DFT results

According to B2GP-PLYP-D3(BJ)//ωB97X-D3(BJ), the gas-phase dissociative electron attachment e⁻ + SbH2(NEtMe) → SbH(NEtMe) + H⁻ (remark: not checked against measurements) has a reaction threshold energy from thermochemistry at 0 K of 2.04 eV.
According to r2SCAN, a Zn atom (bonded to 6 O; to 5 O without the defect; 2.59 Å from the defect) at interstitial H (charge +1; as a hydroxyl; nearest metals Zn at 2.4 Å, Zn at 2.6 Å, In at 2.7 Å, In at 2.7 Å and In at 2.8 Å) in a-InGaZnO (In:Ga:Zn = 2:2:1) (remark: such values missed their lab check; a learned potential made the glass) has a ⁶⁷Zn quadrupole coupling C_Q (eQV_zz/h) of -14.3 MHz and an EFG asymmetry parameter η of 0.49.
According to r2SCAN, the Σ31 (7-32)[11-2] symmetric tilt grain boundary in rock-salt TiN has a d_min(N-N) of 2.48 angstrom, a minimum N–Ti separation of 1.93 angstrom and a d_min(Ti-Ti) of 2.60 angstrom.
At the LAK on r2SCAN geometries level, a Zn atom (neighbours O at 1.88, 1.90, 1.96 and 2.11 Å; nearest metal Zn at 2.89 Å; 4.42 Å from the defect) at interstitial H (charge 0; as H on metal; nearest metals Zn at 1.7 Å, Zn at 1.7 Å, Zn at 2.8 Å, Zn at 3.0 Å and Zn at 3.1 Å) in amorphous In-Ga-Zn oxide (In:Ga:Zn = 1:3:6) (remark: a learned potential made the glass; the structure isn't a minimum in HSE06; this form is never the stable one in HSE06) shows an atomic s spin population ρs in the PAW sphere of -0.006 electrons, a p-electron spin moment of the atom within its PAW sphere of 0.006 electrons and a nd↑ − nd↓ in the atom's PAW sphere of 0.046 electrons.
At the r2SCAN level, a substitutional Br impurity at the O site (Br_{O}) in baddeleyite-type HfO2 (O site with Hf coordination number 3 and average bond distance 2.08 Å, supercell moment 0 μB for charge +1, 1 μB for charge 0) shows a configuration coordinate displacement ΔQ for the +1/0 transition of 2.08 amu^½ Å and a peak atomic displacement for the +1/0 charge-state pair of 0.16 angstrom.
According to ωB97M-V//ωB97X-D3(BJ), the gas-phase reaction Mo(MeCp)(CO)(NO) + Si(OH)(NH2)3 → MoH(OSi(NH2)3)(MeCp)(CO)(NO) (second reactant: a molecular model of a silanol on nitride; surface modeled: silicon nitride) (remark: not checked against measurements) has a heat of reaction ΔH at 298 K of -111.1 kJ mol⁻¹, a reaction Gibbs energy ΔrG at 100 °C and 1 bar of -36.0 kJ mol⁻¹, a reaction Gibbs energy ΔrG at 200 °C and 1 bar of -14.7 kJ mol⁻¹, a reaction Gibbs energy ΔrG at 300 °C and 1 bar of 6.8 kJ mol⁻¹ and a reaction Gibbs energy ΔrG at 400 °C and 1 bar of 28.2 kJ mol⁻¹.
At the HSE06 level, C on the Si site neighboring a Si vacancy (C_{Si}–V_{Si}) in 4H-SiC (P6_3mc) (4H polytype, charge -1, spin 3/2, on the hexagonal site of Si and the quasi-cubic site of Si, about Cs symmetry, nucleus: Si with 4 C at 1.84 to 1.93 Å, 3.52 Å from the atom with the most spin, mean of 2 alike) (remark: the isotropic part lacks core polarization) shows a weakest principal silicon-29 hyperfine coupling of 8.11 MHz, a ²⁹Si A-tensor principal component of second-largest magnitude of 8.93 MHz and a largest-magnitude principal component of A(²⁹Si) of 9.17 MHz.
According to r2SCAN+rVV10, one Kr atom in amorphous ZrO2 (at one cell's lowest site, centred 2.2 Å from the nearest atom of the undisturbed glass, closest contact Kr to O 2.64 Å, at rest) (remark: a learned potential made the glass) has a highest harmonic eigenfrequency of the guest with the glass immobilised of 200 1/cm, a rigid-host harmonic frequency ω of guest mode 2 (in descending order of frequency) of 150 1/cm and a harmonic wavenumber ν̃ of the 3rd highest guest mode in a rigid glass matrix of 100 1/cm.
According to r2SCAN with HSE06 band edges, a substitutional S impurity at the O site (S_{O}) in tetragonal PbTiO3 (at the 1b position with 1 titanium neighbors averaging 1.76 Å away, atoms exchanged with the elements in their pure form) (remark: not checked against measurements) has a formation energy (EF = Eg/2) of 3.18 eV and a defect charge state q (EF at midgap) of 0.00 e.
At the B2GP-PLYP-D3(BJ)//ωB97X-D3(BJ) level, the gas-phase ion-pair formation e⁻ + BF3(thf) → BF3⁻ + THF⁺ + e⁻ (thf: tetrahydrofuran) (remark: not checked against measurements) shows a reaction threshold energy from thermochemistry at 0 K of 10.63 eV.
At the rev-vdW-DF2 level, WOCl3 (P42/mnm) (remark: has imaginary modes) shows a volume per atom of 22.2 A^3/atom.
According to r2SCAN, an O atom (bonded to 1 In, 1 Ga and 1 Zn; 3.40 Å from the defect) at interstitial H (charge -1; as a hydroxyl; nearest metals In at 2.6 Å, In at 2.7 Å, In at 2.9 Å, Ga at 3.1 Å and In at 3.3 Å) in a-InGaZnO4 (low density, 5.53 g/cc) (remark: such values missed their lab check; a learned potential made the glass; metals trap two of the electrons, and in HSE06 such forms are almost never as stable as charge +1) has an electric quadrupole coupling constant C_Q of the O-17 nucleus of -5.11 MHz and an EFG asymmetry parameter η of 0.78.